| formula | symmetry | system | method | remark | result |
|---|---|---|---|---|---|
| amorphous InGaZnO4 with a low mass density of 5.24 g cm⁻³ | - | O atom (bonded to 2 In and 2 Zn at 1.94 to 2.43 Å), pristine, quenched model 7 | DFT (r2SCAN) | such values missed their lab check; a learned potential made the glass | C_Q(¹⁷O) 2.29 MHz; asymmetry parameter η of the electric field gradient tensor 0.77 |
| α-quartz silicon dioxide | P3_221 | missing oxygen atom (v_O), charge +2, atom: Si with 3 O at 1.54 to 1.56 Å, 2.2 Å from the defect | PBEsol ΔSCF on r²SCAN geometries | such values missed their lab check; the frozen core may make Si's shifts 10 to 20% too large | ΔBE(Si 2p) vs. defect-free bulk 2.97 eV |
| amorphous In-Ga-Zn-O (In:Ga:Zn = 3:1:2) | - | Zn atom (neighbours O at 1.83, 1.90 and 1.92 Å; nearest metal Zn at 2.83 Å; 2.49 Å from the defect) at an O vacancy (charge +2; the missing O was bonded to 2 In and 2 Zn; nearest metals Zn at 1.9 Å, In at 2.2 Å, In at 2.3 Å, Zn at 2.5 Å and In at 3.6 Å) | DFT (r2SCAN) | such values missed their lab check; a learned potential made the glass | ⁶⁷Zn NMR quadrupolar coupling parameter C_Q 51.3 MHz; asymmetry parameter η of the electric field gradient tensor 0.48 |
| bare monoclinic HfO2(001) | - | ordered monolayer of the carboxylic acid C7H6O2 (R-COOH → RCOO* + H*, R = phenyl, H* on a surface anion) | optB88-vdW on rev-vdW-DF2 geometries | this kind of calculation missed its lab check; at one density or more, includes a rearrangement of the surface | surface coverage giving the lowest energy per molecule, out of 2.53 and 3.79 2.53 molecules/nm² |
| diamond cubic elemental silicon | Fd-3m | ruthenium interstitial (Ru_i), S = 1 center with charge 0, pseudo-Td symmetry | PBEsol on HSE06 geometries | - | sum of Ru atomic spin populations 0.71 electrons; sum of Si atomic spin populations 1.29 electrons |
| reaction 5 Al(C2H5)3(g) + TiCl4(g) → TiAl(s) + 4 Al(C2H5)2Cl(g) + 7/2 C2H4(g) + 7/2 C2H6(g) | - | - | optB88-vdW//rev-vdW-DF2 | this method missed its lab check, putting depositions too far uphill | ΔE_rxn (electronic) -0.16 eV; ΔG_rxn (200 °C, each gas at 1 bar) -3.38 eV; ΔG_rxn (300 °C, each gas at 1 bar) -4.03 eV; ΔG_rxn (400 °C, each gas at 1 bar) -4.64 eV |
| the gas-phase protolysis Co(CH2CHCH2)(CO)3 + HCOOH → Co(HCOO)(CO)3 + CH3CHCH2 | - | - | ωB97X-D3(BJ) | - | entropy change of the reaction at 298 K and 1 bar 64.6 J/(mol K); ZPE correction to ΔH_rxn -13.5 kJ mol⁻¹ |
| 4H-carborundum | - | substitutional calcium on the carbon site (Ca_C), 4H polytype, hexagonal (h) C site, charge -1, 1 unpaired electron, Ca relaxed off the site, no free-carrier scattering, 1e20 defects/cm³, averaged over directions | r²SCAN + T-matrix and Boltzmann transport | this method missed its lab check on dopants that give free carriers; the defect's scattering is probably a little low; leaves out scattering by the defect's spin or reorientation; rough, as an atom is too loosely held to be harmonic; its structure depends on the supercell's size | κ_lat at 300 K with boundary scattering (L = 20 nm) 21.4 W m⁻¹ K⁻¹; κ_lat at 300 K with boundary scattering (L = 100 nm) 40.9 W m⁻¹ K⁻¹; κ_lat at 300 K with boundary scattering (L = 1000 nm) 71.3 W m⁻¹ K⁻¹ |
| Cu4Zr3Si4 | Immm | structure optimized with r2SCAN, axes chosen so that c > b > a | DFT (r2SCAN) | - | ballistic conductance per unit area across the (111) plane 0.395 ×10¹⁵ S/m² |
| third transition state in the aqueous cleavage of the Si-Si bond of Si(SiH3)2(OH)-SiH3 (a cluster model of silicon) by OH⁻ | - | 3 further explicit waters, etchant at 1 mol/L, associative path; at this point: H transfer | B3LYP-D4/C-PCM | - | Si-Si bond distance (bond to the leaving group) 4.062 Å; magnitude of the imaginary wavenumber 1028 cm-1 |
| the reaction acac* + H2O* → Hacac* + OH* on Ru(10-15) | - | Hacac: acetylacetone (enol), acac: acetylacetonate | RPBE//rev-vdW-DF2 | not checked against measurements | surface reaction energy ΔE, each adsorbate in its own cell -0.11 eV |
| aqueous-phase F⁻ attack that cleaves the Si–N bond of the SiN_x model cluster SiH(OH)2-NHSiH3 | - | 1 M etchant, 3 more waters treated explicitly, associative channel, distinct from the lowest-lying path found | ωB97M-V/C-PCM//B3LYP-D4 | this method missed its lab check; ωB97M-V's Si-N barriers are far below those from measured etch rates | activation free energy at 25 °C (largest rise from the reactants or any earlier minimum) 68.6 kJ mol⁻¹ |